CsPaI6 (R-3m) by r2SCAN+rVV10 shifted to the HSE06 gap -> theoretical energy difference ΔE (absorption onset minus band gap) 0.19 eV, optical absorption edge at 10 μm⁻¹ (direct transitions only) 2.99 eV, direct contribution to the absorption coefficient at 589 nm 0.00 per μm, ideal PCE at 0.5 μm absorber thickness (direct transitions only) 12.7 %
Tl3HoEr2Te6 (C2/m) by r2SCAN+rVV10 shifted to the HSE06 gap (remark: 4f levels left out) -> theoretical energy difference ΔE (absorption onset minus band gap) 1.45 eV, optical absorption edge at 10 μm⁻¹ (direct transitions only) 2.90 eV, direct contribution to the absorption coefficient at 589 nm 0.045 per μm, ideal PCE at 0.5 μm absorber thickness (direct transitions only) 4.7 %
Ca2W3O8 (Cm) by r2SCAN+U shifted to the HSE06 gap -> theoretical energy difference ΔE (absorption onset minus band gap) 0.33 eV, optical absorption edge at 10 μm⁻¹ (direct transitions only) 2.44 eV, direct contribution to the absorption coefficient at 589 nm 0.00 per μm, ideal PCE at 0.5 μm absorber thickness (direct transitions only) 13.0 %
HgBeSe2 (P-4m2) by r2SCAN shifted to the HSE06 gap -> theoretical energy difference ΔE (absorption onset minus band gap) 0.04 eV, optical absorption edge at 10 μm⁻¹ (direct transitions only) 2.60 eV, direct contribution to the absorption coefficient at 589 nm 3.9 per μm, ideal PCE at 0.5 μm absorber thickness (direct transitions only) 30.2 %
BaAg2SnSe2S2 (C2) by r2SCAN+rVV10 shifted to the HSE06 gap -> theoretical energy difference ΔE (absorption onset minus band gap) 1.27 eV, optical absorption edge at 10 μm⁻¹ (direct transitions only) 2.89 eV, direct contribution to the absorption coefficient at 589 nm 0.42 per μm, ideal PCE at 0.5 μm absorber thickness (direct transitions only) 8.5 %
Tl2CdNpCl8 (P2/m) by r2SCAN+rVV10 shifted to the HSE06 gap -> theoretical energy difference ΔE (absorption onset minus band gap) 0.08 eV, optical absorption edge at 10 μm⁻¹ (direct transitions only) 4.25 eV, direct contribution to the absorption coefficient at 589 nm 0.00 per μm, ideal PCE at 0.5 μm absorber thickness (direct transitions only) 6.7 %
Ba3GaSb3 (Pnma) by r2SCAN+rVV10 shifted to the HSE06 gap -> theoretical energy difference ΔE (absorption onset minus band gap) 0.24 eV, optical absorption edge at 10 μm⁻¹ (direct transitions only) 1.66 eV, direct contribution to the absorption coefficient at 589 nm 22 per μm, ideal PCE at 0.5 μm absorber thickness (direct transitions only) 22.8 %
Cd4BeS5 (I-4) by r2SCAN shifted to the HSE06 gap -> theoretical energy difference ΔE (absorption onset minus band gap) 0.03 eV, optical absorption edge at 10 μm⁻¹ (direct transitions only) 3.73 eV, direct contribution to the absorption coefficient at 589 nm 0.00 per μm, ideal PCE at 0.5 μm absorber thickness (direct transitions only) 10.0 %
Ag2WS4 (P-42m) by r2SCAN+rVV10 shifted to the HSE06 gap -> theoretical energy difference ΔE (absorption onset minus band gap) 0.42 eV, optical absorption edge at 10 μm⁻¹ (direct transitions only) 2.90 eV, direct contribution to the absorption coefficient at 589 nm 0.00 per μm, ideal PCE at 0.5 μm absorber thickness (direct transitions only) 13.1 %
Sr2Bi2O7 (Imma) by r2SCAN shifted to the HSE06 gap -> theoretical energy difference ΔE (absorption onset minus band gap) 0.34 eV, optical absorption edge at 10 μm⁻¹ (direct transitions only) 3.09 eV, direct contribution to the absorption coefficient at 589 nm 1.8 per μm, ideal PCE at 0.5 μm absorber thickness (direct transitions only) 18.0 %
PbCuScSe2S (Cmcm) by r2SCAN shifted to the HSE06 gap -> theoretical energy difference ΔE (absorption onset minus band gap) 0.24 eV, optical absorption edge at 10 μm⁻¹ (direct transitions only) 2.76 eV, direct contribution to the absorption coefficient at 589 nm 0.00 per μm, ideal PCE at 0.5 μm absorber thickness (direct transitions only) 14.7 %
FeTh2Se5 (C2/c) by r2SCAN shifted to the HSE06 gap -> theoretical energy difference ΔE (absorption onset minus band gap) 0.16 eV, optical absorption edge at 10 μm⁻¹ (direct transitions only) 2.65 eV, direct contribution to the absorption coefficient at 589 nm 1.5 per μm, ideal PCE at 0.5 μm absorber thickness (direct transitions only) 18.7 %